First-principles data

- Al4N3P (space group Pm-3m): HISS volume 10.1 Å³/atom